Simulation summary

single Fe adatom at a close-packed step on vicinal Ag(100) | RPBE (remark: the adatom is metastable, as it's lower once it enters or rearranges the surface) | energy change for attachment to the step from the lower terrace, relative to the terrace site -0.285 eV
a single Cr adatom at an A step (with a square microfacet) of Cu(111) | r2SCAN+rVV10 | energy change for attachment to the step from the lower terrace, relative to the terrace site -0.590 eV
one adsorbed chromium atom at a step with a triangular microfacet (B type) on the (111) surface of palladium | RPBE (remark: the adatom is metastable, as it's lower once it enters or rearranges the surface; the slab's magnetism may be an artefact) | energy change for attachment to the step from the lower terrace, relative to the terrace site -0.785 eV
single Zr adatom at an A step (with a square microfacet) of Rh(111) | r2SCAN+rVV10 (remark: the slab's magnetism may be an artefact) | energy change for attachment to the step from the lower terrace, relative to the terrace site -1.085 eV
a single Zr adatom at an A step (with a square microfacet) of Co(0001) | RPBE | energy change for attachment to the step from the lower terrace, relative to the terrace site -0.628 eV
one adsorbed copper atom at a step with a triangular microfacet (B type) on the (0001) surface of rhenium | RPBE | energy change for attachment to the step from the lower terrace, relative to the terrace site -0.310 eV
single Sn adatom at an A step (with a square microfacet) of Ir(111) | r2SCAN+rVV10 | energy change for attachment to the step from the lower terrace, relative to the terrace site -1.183 eV